Simulation summary

Co2GaSn [Fm-3m], (210) surface | r2SCAN meta-GGA | work function Φ 4.4 eV
gamma-Nb4N3 [I4/mmm], (100) surface | DFT (PBEsol) | work function Φ 3.2 eV
Sr2F5 [Ibam], (130) facet | r2SCAN meta-GGA | work function Φ 6.9 eV
Pd2B [Pnnm], (120) surface | r2SCAN meta-GGA | work function Φ 5.0 eV
Y3Mg2Os [Cmmm], (100) facet | r2SCAN meta-GGA | work function Φ 3.3 eV
YMoC2 [Pnma], (001) facet | DFT (PBEsol) | work function Φ 4.5 eV
Cu5As2 [Ibam], (110) facet | r2SCAN meta-GGA | work function Φ 5.0 eV
ZrBe2 [P6/mmm], (10-11) surface | r²SCAN+rVV10 | work function Φ 3.8 eV